With HSE06, we obtain for a neutral Cs-site vacancy (V_Cs) (10-fold site) in Cs3PdH5 (P4/mbm) (supercell size: 36 atoms, reference: pure elements) (remark: doubtful: it includes the strain energy of another functional's geometry) a defect formation enthalpy ΔHf of 3.23 eV. With HSE06, we obtain for the (110) face of La2Ni (C2/m) (3.5 Å slab) (remark: doubtful: it includes the strain energy of another functional's geometry) a surface energy σ of 0.83 J/m^2.